Simulation summary

r2SCAN+rVV10 predicts that Mo3Be (space group Pm-3n) has a volume per atom of 14 Å3/atom.
DFT (r2SCAN) gives LaSe2 (space group P21/c) a net spin moment of 0.0 μB per atom.
r2SCAN with the coupling to phonons predicts that TbSc$_{4}$S$_{5}$ (space group I4/m) has an electronic heat capacity coefficient γ$_{el}$ (r2SCAN functional) of 23.83 mJ/(mol K²).
r2SCAN's bands with HSE06's correction to the gap (with spin-orbit coupling) gives Cs$_{2}$TlAsO$_{3}$ (space group R3m) (temperature: 300, carriers: holes, doping: 19) a theoretical fundamental gap including spin–orbit effects of 2.18 eV.
DFT (r2SCAN) gives NbRe$_{2}$ (space group P$\bar{3}$m1) a v$_{F}$ (rms) of 7.37 10⁵ m/s.
DFT (r2SCAN) predicts that Nb3TcH8 (space group Pm-3m) has a volume per atom of 8 Å3/atom.
hybrid DFT (HSE06) gives Sr$_{2}$BiSbO$_{6}$ (space group R$\bar{3}$) a theoretical VBM–CBM gap of 3.4 eV.
HSE06's gap, shifted by Allen-Heine-Cardona theory (r2SCAN) and a learned potential's expansion (of a structure that only it relaxed) gives beta-NaFeO2-type LiGaS$_{2}$ a band gap energy E$_{g}$ at T = 300 K (phonons calculated with r2SCAN) of 3.79 eV.
r2SCAN+rVV10 gives In$_{3}$ICl$_{2}$ (space group P2$_{1}$/m) a ΔE$_{f}$ of -0.8 eV atom⁻¹.
DFT (r2SCAN) gives ScTa3O6 (space group P6322) a net spin moment of 0.0 μB per atom.
r2SCAN, on the structure from HSE06, of the electrons alone, at long wavelengths predicts that HgBF4 (space group C2/m) has a r2SCAN refractive index of 1.547 and a Δn (r2SCAN) of 0.233.
hybrid DFT (HSE06) gives SrHgS$_{2}$ (space group C2/m) a theoretical min. direct gap of 3.82 eV, a crystal density of 4.28 g/cm³ and a decomposition energy (negative if stable) of 36 meV per atom.